Computed values

The mean spectrum of 8 random O atoms in a-InGaZnO4 (cooling rate 270 K/ps) (defect-free, quenched sample 4, 1 eV broadening, energy scale calibrated to ZnO's measured peak) was studied in LAK with a full core hole on r2SCAN geometries (remark: not checked against measurements; a learned potential made the glass), where its absolute height of the 1st of 2 peaks in the oxygen K-edge absorption spectrum equals 0.91 Mb and its O K-edge XAS peak cross-section (peak 2 of 2) equals 0.70 Mb.